{"compound": "BaYZn2", "space_group": "P4/mmm", "method": "r2SCAN", "Ba 5p orbital occupancy per atom": 6.0, "Ba 5p-band center vs. EF (occupied states) [eV]": -14.12, "Y 4d orbital occupancy per atom": 2.7, "Y 4d-band center vs. EF (occupied states) [eV]": -1.62, "Zn 3d orbital occupancy per atom": 10, "Zn 3d-band center vs. EF (occupied states) [eV]": -7.18}
{"compound": "BiSb5", "space_group": "Cc", "method": "r2SCAN+rVV10", "Bi 6s orbital occupancy per atom": 1.9, "Bi 6s-band center vs. EF (occupied states) [eV]": -11.31, "Bi 6p orbital occupancy per atom": 3.0, "Bi 6p-band center vs. EF (occupied states) [eV]": -3.37, "Sb 5s orbital occupancy per atom": 1.8, "Sb 5s-band center vs. EF (occupied states) [eV]": -9.47}
{"compound": "Pm4N2S3", "space_group": "C2/m", "method": "r2SCAN", "Pm 5d orbital occupancy per atom": 1.7, "VBM-referenced center of mass of the occupied Pm 5d partial DOS [eV]": -2.40, "N 2p orbital occupancy per atom": 4.0, "VBM-referenced center of mass of the occupied N 2p partial DOS [eV]": -1.13, "S 3p orbital occupancy per atom": 4.8, "VBM-referenced center of mass of the occupied S 3p partial DOS [eV]": -2.39}
{"compound": "Pb2As2Po5", "space_group": "P-3m1", "method": "r2SCAN+rVV10", "Pb 6s orbital occupancy per atom": 1.9, "Pb 6s-band center vs. EF (occupied states) [eV]": -8.08, "Pb 6p orbital occupancy per atom": 2.0, "Pb 6p-band center vs. EF (occupied states) [eV]": -3.08, "As 4s orbital occupancy per atom": 1.9, "As 4s-band center vs. EF (occupied states) [eV]": -10.64}
{"compound": "BaCuSn2S4", "space_group": "Cmcm", "method": "r2SCAN", "Ba 5p orbital occupancy per atom": 6.0, "Ba 5p-band center vs. EF (occupied states) [eV]": -13.35, "Cu 3d orbital occupancy per atom": 9.7, "Cu 3d-band center vs. EF (occupied states) [eV]": -2.19, "Sn 5s orbital occupancy per atom": 1.7, "Sn 5s-band center vs. EF (occupied states) [eV]": -5.90}
{"compound": "C15H9NO2", "space_group": "P-1", "method": "r2SCAN+rVV10", "N 2p orbital occupancy per atom": 3.5, "VBM-referenced center of mass of the occupied N 2p partial DOS [eV]": -3.70}
{"compound": "Mg2Zr3TiC2", "space_group": "P3m1", "method": "r2SCAN", "Zr 4d orbital occupancy per atom": 3.0, "Zr 4d-band center vs. EF (occupied states) [eV]": -2.14, "Ti 3d orbital occupancy per atom": 2.8, "Ti 3d-band center vs. EF (occupied states) [eV]": -1.81, "C 2p orbital occupancy per atom": 3.3, "C 2p-band center vs. EF (occupied states) [eV]": -3.28}
{"compound": "C5H4ClNO2", "space_group": "P21/c", "method": "r2SCAN+rVV10", "C 2p orbital occupancy per atom": 2.6, "VBM-referenced center of mass of the occupied C 2p partial DOS [eV]": -5.46, "H 1s orbital occupancy per atom": 0.6, "VBM-referenced center of mass of the occupied H 1s partial DOS [eV]": -7.00, "O 2p orbital occupancy per atom": 4.3, "VBM-referenced center of mass of the occupied O 2p partial DOS [eV]": -5.38}
{"compound": "C34H42Si4", "space_group": "P-1", "method": "r2SCAN+rVV10", "Si 3p orbital occupancy per atom": 1.9, "VBM-referenced center of mass of the occupied Si 3p partial DOS [eV]": -5.52, "C 2p orbital occupancy per atom": 3.3, "VBM-referenced center of mass of the occupied C 2p partial DOS [eV]": -4.96, "H 1s orbital occupancy per atom": 0.6, "VBM-referenced center of mass of the occupied H 1s partial DOS [eV]": -5.12}
{"compound": "Ca2IrZn2", "space_group": "C2/m", "method": "r2SCAN", "Ir 5d orbital occupancy per atom": 8.8, "Ir 5d-band center vs. EF (occupied states) [eV]": -2.16, "Zn 3d orbital occupancy per atom": 10, "Zn 3d-band center vs. EF (occupied states) [eV]": -7.28}
{"compound": "BiHfTaO6", "space_group": "P-31c", "method": "r2SCAN", "Bi 6s orbital occupancy per atom": 1.8, "VBM-referenced center of mass of the occupied Bi 6s partial DOS [eV]": -8.66, "Bi 6p orbital occupancy per atom": 1.1, "VBM-referenced center of mass of the occupied Bi 6p partial DOS [eV]": -4.68, "Hf 5d orbital occupancy per atom": 1.7, "VBM-referenced center of mass of the occupied Hf 5d partial DOS [eV]": -4.19}
{"compound": "BiZr4Te3", "space_group": "Pmmn", "method": "r2SCAN+rVV10", "Te 5s orbital occupancy per atom": 1.7, "Te 5s-band center vs. EF (occupied states) [eV]": -12.33, "Te 5p orbital occupancy per atom": 4.3, "Te 5p-band center vs. EF (occupied states) [eV]": -4.06}
{"compound": "Mg3Rh3Ge", "space_group": "R-3m", "method": "r2SCAN", "Rh 4d orbital occupancy per atom": 8.8, "Rh 4d-band center vs. EF (occupied states) [eV]": -2.44, "Ge 4s orbital occupancy per atom": 1.5, "Ge 4s-band center vs. EF (occupied states) [eV]": -9.33, "Ge 4p orbital occupancy per atom": 3.1, "Ge 4p-band center vs. EF (occupied states) [eV]": -3.77}
{"compound": "Y8Ge3SeS4", "space_group": "R-3m", "method": "r2SCAN", "Y 4d orbital occupancy per atom": 2.0, "Ge 4s orbital occupancy per atom": 1.3, "Ge 4s-band center vs. EF (occupied states) [eV]": -8.37, "Ge 4p orbital occupancy per atom": 3.2, "Ge 4p-band center vs. EF (occupied states) [eV]": -1.89, "Se 4p orbital occupancy per atom": 4.6}
{"compound": "KHgBrF2", "space_group": "P21/m", "method": "r2SCAN+rVV10", "K 3p orbital occupancy per atom": 6.0, "VBM-referenced center of mass of the occupied K 3p partial DOS [eV]": -10.51, "Hg 5d orbital occupancy per atom": 9.9, "VBM-referenced center of mass of the occupied Hg 5d partial DOS [eV]": -4.45, "Br 4p orbital occupancy per atom": 5.5, "VBM-referenced center of mass of the occupied Br 4p partial DOS [eV]": -1.06}
{"compound": "Mg5CuGa4", "space_group": "P4/mmm", "method": "r2SCAN", "Cu 3d orbital occupancy per atom": 9.8, "Cu 3d-band center vs. EF (occupied states) [eV]": -3.30, "Ga 4s orbital occupancy per atom": 1.5, "Ga 4s-band center vs. EF (occupied states) [eV]": -6.01, "Ga 4p orbital occupancy per atom": 2.8, "Ga 4p-band center vs. EF (occupied states) [eV]": -3.06}